| Crystal | Space group | Case | Functional | Remark | Quadrupole coupling eQVzz/h of ¹¹⁵In [MHz] | Net spin on the atom (in its Voronoi cell) [electrons] |
|---|---|---|---|---|---|---|
| c-In₂O₃ | - | nearest-neighbor V_O–C_O pair, charge +1, spin 1/2, about C1 symmetry, nucleus: In with 5 O at 2.12 to 2.23 Å and 1 C at 2.45 Å, 2.45 Å from the atom with the most spin | DD-PBE0 on HSE06 geometries | this charge is never the stable one | 82.8 | 0.057 |
| InGaZnO4 | P2/m | F on O's site next to interstitial F, Ga and Zn ordered in rows, charge +2, spin 1, on the O site with 2 Ga and 2 Zn at a mean 1.99 Å, about C1 symmetry, nucleus: In with 6 O at 2.15 to 2.24 Å, 3.08 Å from the atom with the most spin | PBEsol on HSE06 geometries | the defect's images may have set the spin's place | 182 | -0.001 |